Simulation summary

With HSE06, we obtain for a (100)-oriented tetragonal Ta7Mo surface (No. 139) (thickness t = 9.2 Å) (remark: doubtful) an average DOS within approximately ±0.2 eV of the Fermi level of 0.783 states/eV per atom.

With HISS, we obtain for the (11-20) surface of Mg4PtSi2 (R-3m) (11.0 Å film) an E_vac − E_F of 4.05 eV.

With r²SCAN, we obtain for Ag substituting for Cu in BaYCuNiO5 (P4mm) (1 in 4) a cell parameter a of 3.868 angstrom, a lattice parameter c of 7.527 angstrom, a mean dopant–neighbour distance over the 5 closest atoms of 2.107 angstrom and a per-atom volume change ΔV/V_0 of 3.033 %.

Calculations on Ti4IrCo (P4/mmm) with HSE06 yield an average DOS within approximately ±0.4 eV of the Fermi level of 0.483 states/eV per atom, a spin polarisation of the electronic states near the Fermi level of 5.79 % and a maximum site-projected spin moment of 1.623 μ_B.

Calculations on a (010)-oriented orthorhombic MgHf2O5 surface (No. 63) (thickness t = 10.3 Å) with r²SCAN yield an electron affinity χ of 3.37 eV.

Calculations on a (001) film of Zn3In (about 8 Å thick) with HSE12s yield a calculated band gap of 0.00 eV.

Calculations on monoclinic Nb2Ni3 (No. 12) with r2SCAN+rVV10 yield an average DOS within approximately ±0.4 eV of the Fermi level of 0.941 states/eV per atom.

With PET-OMAD-S (machine-learned potential), we obtain for hexagonal Zr4GaSnC2 (No. 187) (remark: without LO-TO splitting) a highest Γ-point phonon frequency of 576 cm-1.

Calculations on the (11-20) surface of UHg2 (P6/mmm) (5.1 Å film) with HSE06 (remark: doubtful) yield an E_vac − E_F of 3.82 eV.

Calculations on triclinic HfZrTiS2Se4 (No. 2) with r2SCAN+D3(BJ) yield an E_form of -1.57 eV/atom.

With HSE12s, we obtain for the (100) surface of Ba2MgAs2 (Cmc21) (9.1 Å film) a calculated minimum direct energy gap of 0.968 eV.

With PET-OMat-S (machine-learned potential), we obtain for cubic W4Ta7Mo5 (No. 215) an incompressibility of 234 GPa.

Calculations on a (110)-oriented tetragonal Ta5W4Cu surface (No. 123) (thickness t = 6.8 Å) with r2SCAN+SOC yield an E_surf of 3.00 J/m².

Calculations on orthorhombic BaAg2VSe4 (No. 23) with AM05 (remark: doubtful: it includes the strain energy of another functional's geometry) yield an E_form of -0.75 eV/atom.

With HSE06, we obtain for a (11-20)-oriented rhombohedral Y2PTe surface (No. 166) (thickness t = 8.1 Å) a calculated band gap of 0.00 eV.

Calculations on monoclinic Be2ZnCdSi4P8 (No. 5) with PBEsol yield an E_form of -0.22 eV/atom.

Calculations on the (110) surface of Ti4Fe5Ga (P4/mmm) (4.1 Å film) with PBEsol (remark: doubtful) yield an E_surf of 2.40 J/m².

With optPBE-vdW, we obtain for a neutral vacancy on the arsenic sublattice (VAs) in cubic Yb4Rh7As6 (No. 229) (34-atom supercell) (remark: 4f moments left out) an average DOS within approximately ±0.4 eV of the Fermi level of 0.439 states/eV per atom and a maximum site-projected spin moment of 0.000 μ_B.

With r2SCAN+rVV10, we obtain for ZrCoC (P-62m) an average DOS within approximately ±0.4 eV of the Fermi level of 0.344 states/eV per atom, a spin polarisation of the electronic states near the Fermi level of -32.37 % and a maximum site-projected spin moment of 1.229 μ_B.

With rev-vdW-DF2, we obtain for a sheet of GaTeSiAs (P3m1) (1 layer) a cleaving energy of 0.27 J/m².

Calculations on monoclinic OsRuFe2P4 (No. 6) with SevenNet-0 (machine-learned potential) (remark: doubtful: it relaxed to a cell whose proportions differ from the given one's by over 8%) yield an aggregate shear-wave velocity V_S of 2.635 km s⁻¹ and a Debye temperature from elastic constants of 380.7 K.

Calculations on the (001) surface of MgB2C2 (Pnnm) (8.3 Å film) with HSE06 yield an electron affinity χ of 3.30 eV.

Calculations on hexagonal Mg4IrPdIn2 (No. 187) with MACE-MPA-0 (machine-learned potential) (remark: without LO-TO splitting) yield a highest Γ-point phonon frequency of 287 cm-1.

With r²SCAN, we obtain for a neutral Zn vacancy in Ca4Cu3Zn (Pmm2) (32-atom cell) an average DOS within approximately ±0.4 eV of the Fermi level of 0.593 states/eV per atom.

With r²SCAN, we obtain for the (101) surface of Ir2PdGa3 (P4/mmm) (14.0 Å film) an E_surf of 1.76 J/m².

Calculations on a (100)-oriented orthorhombic Mg5Sb surface (No. 65) (thickness t = 8.9 Å) with PBEsol yield an E_surf of 0.68 J/m².

With r²SCAN, we obtain for hexagonal Co2Sn3 (No. 194) a cell parameter a of 4.089 angstrom, a lattice parameter c of 12.64 angstrom, a density of 8.598 g/cm3, an average nearest-neighbor distance of 2.549 angstrom and a minimum distance between any two atoms of 2.463 angstrom.

Calculations on a (110)-oriented cubic ErTl surface (No. 221) (thickness t = 10.6 Å) with SevenNet-0 (machine-learned potential) yield an E_surf of 0.59 J/m².

With r2SCAN+D3(BJ), we obtain for aluminum replacing titanium (AlTi) (site 1 of 2) in trigonal HfTi4Se8Te2 (No. 164) (1-in-12 replacement) a cell parameter a of 3.623 angstrom, a lattice parameter c of 30.58 angstrom, a mean dopant–neighbour distance over the 6 closest atoms of 2.550 angstrom and a per-atom volume change ΔV/V_0 of -0.422 %.

Calculations on gallium replacing zinc (GaZn) in tetragonal TaRh2Zn (No. 139) (1-in-8 replacement) with r²SCAN yield a ΔE_sub of -0.34 eV.

Calculations on tantalum replacing yttrium (TaY) (site 1 of 2) in tetragonal YSi3 (No. 139) (1-in-8 replacement) with PBEsol yield an average DOS within approximately ±0.4 eV of the Fermi level of 0.393 states/eV per atom.

With HSE06, we obtain for a film, in (010) orientation, of Ag5Sn (slab thickness ca. 9 Å, Miller indices {110} in the underlying cubic lattice, In substitution at the outermost Ag positions) a calculated band gap of 0.00 eV.